Calculated properties

At the DFT-r2SCAN level, MnFe₂Ni₃ (100) [C2/m, no. 12] (11.1 Å film) shows a surface energy of 2.27 J/m2. According to AM05, MgTi₂C [P6₃/mmc, no. 194] has a computed band gap of 0.00 eV. According to DFT-HSE06, Li5NbO5 [C2/c] has a computed widest gap near the Fermi level of 5.542 eV and a computed gap between filled and empty levels of 5.542 eV. At the r2SCAN+SOC level, In substituting for Pt in Pt2CuAl [P4/mmm] (1 in 16) shows a density of states within about 0.4 eV of the Fermi level of 0.241 states/eV per atom. According to rev-vdW-DF2, LaPt₄CuGa₂ (112̄0) [R3̄m, no. 166] (6.4 Å film) has a density of states within about 0.2 eV of the Fermi level of 0.537 states/eV per atom. At the DFT-r2SCAN level, ordered HgSe₀.₂Te₀.₈ (100) [I4̄, no. 82] (15.3 Å film) shows a surface energy of 0.22 J/m2. At the DFT-r2SCAN level, MgLaPdSi₂ (100) [I4̄m2, no. 119] (8.3 Å film) shows a surface energy of 1.46 J/m2. At the DFT-HSE06 level, Si replacing As (Si_As) (next to 4 In) in In₃AlP₂As₂ [P3m1, no. 156] (1 in 8) (remark: doubtful: it includes the strain energy of another functional's geometry) shows a substitution energy of 1.83 eV. At the MS0 level, a (100) surface slab of CeCu₂Si₂ (about 8 Å thick, with Y for the outermost Ce) shows a work function of 4.21 eV. At the DFT-PBEsol level, SrMg₂Zn₂ (100) [I4/mmm, no. 139] (8.8 Å film) shows a density of states within about 0.2 eV of the Fermi level of 0.706 states/eV per atom. According to r2SCAN+D3(BJ), a neutral vacancy on the H sublattice (V_H) in SrH₂S₂ [P3̄m1, no. 164] (45-atom cell) (remark: doubtful: differences from other cells or methods may come from unequal k-meshes, smearings or other settings) has a largest spin moment on one atom of 0.762 μB. According to DFT-PBEsol, WInO₄ [Cmmm, no. 65] has a lowest optical phonon at the zone centre (negative if imaginary) of 96.43 cm⁻¹.